Compound & System & Theory & Remark & Result \\
\hline
cyclo[CCHCHCHCH] adsorbed on Al/Sc-terminated Al3Sc(111) precovered with 10.3 N per nm² & surface cell area 1.16 nm² & optB88-vdW//rev-vdW-DF2 & the same calculation in rev-vdW-DF2 missed its lab check on clean surfaces; the surface itself rearranges; may include a further rebuilding of the surface & formation energy (against CH4(g) and H2(g)) 3.96 eV; change in adsorption energy from the clean surface (positive if weaker) -0.89 eV \\
amorphous indium gallium zinc oxide with an atomic ratio of In:Ga:Zn = 1:1:2 & Ga atom (bonded to 4 O; 3.59 Å from the defect) at an O vacancy holding one H (charge +1; as H on metal; the missing O was bonded to 2 In and 2 Zn; nearest metals Zn at 1.9 Å, In at 2.1 Å, In at 2.5 Å, Zn at 3.0 Å and Ga at 3.4 Å) & r2SCAN & not checked against measurements; a learned potential made the glass; without the cell's charged background, about 0.2 eV higher per unit of positive charge; with the core hole its sign may differ & initial-state Ga 1s binding-energy shift (relative to its element's mean in the defect-free film) -0.43 eV; initial-state Ga 1s binding-energy shift (relative to the same atom without the defect) 0.03 eV \\
gaseous CH2FO & name: fluoromethoxy radical & B2GP-PLYP-D3(BJ)//ωB97X-D3(BJ) & - & adiabatic electron affinity 2.52 eV \\
3C-SiC & oxygen–vacancy complex (OC–VC), 3C polytype, charge +1, spin 1/2, about Cs symmetry, nucleus: Si with 4 C at 1.88 to 1.91 Å, 3.06 Å from the atom with the most spin, mean of 2 alike & HSE06 & the isotropic part lacks core polarization & principal ²⁹Si hyperfine value (smallest in size) -6.60 MHz; principal ²⁹Si hyperfine value (middle in size) -6.78 MHz; principal ²⁹Si hyperfine value (largest in size) -10.4 MHz \\
Al substituting for Ru at the Σ5 (210)[001] symmetric tilt grain boundary in RuAl with the CsCl structure & most stable site, one antisite atom per 1.19 nm² & r2SCAN & - & shortest Al-Ru distance from the antisite atom 2.47 Å; shortest Al-Al distance from the antisite atom 2.56 Å; Voronoi volume of the Al antisite atom 14.7 Å³ \\
Si–O bond cleavage in Si(OH)$_2$F-OH by F⁻ in aqueous solution & explicit solvation by 3 further H2O, 1 mol dm⁻³ etchant, by an associative mechanism & PBE0-D3(BJ)/SMD//B3LYP-D4 & this method missed its lab check; the change with temperature is unreliable & log10 of the Eyring rate per bond in s⁻¹ (80 °C, 1 mol/L of etchant) 0.4 \\
fluorinated (111) facet of bixbyite In$_2$O$_3$ carrying 3.4 F per square nanometre & reaction In(CH3)* + F* + Al(CH3)3(g) → In(CH3)2* + AlF(CH3)2(g) at a top In atom (originally bonded to 3 O and 3 F), 1.78 nm² surface cell & ωB97M-V//r²SCAN+rVV10 & not checked against measurements; a state may be metastable & reaction energy of the ligand's uptake 1.25 eV \\
low-density amorphous InGaZnO$_4$ (4.75 g/cm³) & O atom (bonded to 1 In, 1 Ga and 1 Zn; 3.99 Å from the defect) at an O vacancy (charge +2; the missing O was bonded to 1 In and 2 Ga; nearest metals In at 2.5 Å, Ga at 2.6 Å, Ga at 2.8 Å, Zn at 3.3 Å and Zn at 3.3 Å) & LAK on r²SCAN geometries & such values missed their lab check; a learned potential made the glass & quadrupole coupling C_Q of ¹⁷O 4.72 MHz \\
an O vacancy near the interface of amorphous Al2O3 on amorphous InGaZn4O7 & 2.6 Å into the amorphous InGaZn4O7 from interface 2, total charge +1, reaction: H in the O vacancy → the vacancy + H on a nearby anion & r²SCAN + transition-state theory with a kT/h prefactor & one path at one site in one model; not checked against measurements & log10 of the zero-point-corrected forward rate per second (at 125 °C) -7.4; log10 of the zero-point-corrected forward rate per second (at 400 °C) 1.1 \\
the reaction cyclo[C(CH(CH3)2)CH2CH2CH(CH3)CH2CH2]* → cyclo[C(CH(CH3)2)CH2CH2CH(CH3)CH2CH]* + H* on Ru(10-15) & - & optB88-vdW//rev-vdW-DF2 & not checked against measurements & reaction energy (each species adsorbed separately) -0.69 eV \\
Sc-for-Al substitution at the (10-10) 180° domain wall of wurtzite-structure AlN & zigzag inversion domain boundary IDB*, +2% biaxial strain in the basal plane, charge state 0, one defect per 93 Å² of wall area & LDA on r²SCAN+rVV10 geometries & not checked against measurements & binding energy to the wall (positive if they attract) 0.142 eV; size of its energy difference between the two domains 0.000 eV \\
the aqueous equilibrium [Hg(H2O)6]²⁺ + C2H7NO ⇌ [Hg(C2H7NO)(H2O)3]²⁺ + 3 H2O & ligand, in any protonation state: ethanolamine & ωB97M-V/SMD//B3LYP-D4 with 12 explicit outer waters plus a DLPNO-CCSD(T) correction found without them & the same calculation in ωB97M-V/SMD missed its lab check; the method's mean absolute error on like measurements is 2.3 log units & log10 of the binding constant at 25 °C 11.4 \\